CaBiO₃ in R3, 300 K; r²SCAN; lattice heat conductivity 3.6 W/(m·K); phonon thermal conductivity of the isotopically pure crystal 3.6 W/(m·K); phonon thermal conductivity κph in grains of size 100 nm 2.3 W/(m·K); lattice heat diffusivity 1.6 mm²/s; volumetric heat capacity at constant volume 2.32 MJ/(m³ K); specific-heat-weighted anharmonic phonon linewidth in percent of frequency 3.0
YScN₂ in R-3m, 300 K; r²SCAN; κL along a 15 W/(m·K); b-axis lattice thermal conductivity 15 W/(m·K); phonon thermal conductivity parallel to c 14 W/(m·K)
YBO3 in Cmcm, at 300 K; r²SCAN; lattice heat conductivity 7.9 W/(m·K); phonon thermal conductivity of the isotopically pure crystal 7.9 W/(m·K); phonon thermal conductivity κph in grains of size 100 nm 4.7 W/(m·K); lattice heat diffusivity 3.3 mm²/s; volumetric heat capacity at constant volume 2.39 MJ/(m³ K); specific-heat-weighted anharmonic phonon linewidth in percent of frequency 1.6
BaNd2NiO5 in Immm, at 300 K; r2SCAN+U; lattice heat conductivity 2.1 W/(m·K); phonon thermal conductivity of the isotopically pure crystal 2.1 W/(m·K); phonon thermal conductivity κph in grains of size 100 nm 1.9 W/(m·K); lattice heat diffusivity 0.89 mm²/s; volumetric heat capacity at constant volume 2.37 MJ/(m³ K); specific-heat-weighted anharmonic phonon linewidth in percent of frequency 7.1
natrotantite (Na₂Ta₄O₁₁), 300 K; r²SCAN; κL along a 1.4 W/(m·K); b-axis lattice thermal conductivity 1.4 W/(m·K); phonon thermal conductivity parallel to c 2.6 W/(m·K)
beta-magnesium dichloride, 600 K; r2SCAN+rVV10; κL along a 4.9 W/(m·K); b-axis lattice thermal conductivity 4.9 W/(m·K); phonon thermal conductivity parallel to c 0.70 W/(m·K)
copper germanate in C2/m, 300 K; r2SCAN+rVV10; κL along a 5.4 W/(m·K); b-axis lattice thermal conductivity 29 W/(m·K); phonon thermal conductivity parallel to c 4.3 W/(m·K)
Ba₃Si₂P₄ in C2/c, 300 K; r2SCAN+rVV10; κL along a 1.4 W/(m·K); b-axis lattice thermal conductivity 1.1 W/(m·K); phonon thermal conductivity parallel to c 1.3 W/(m·K)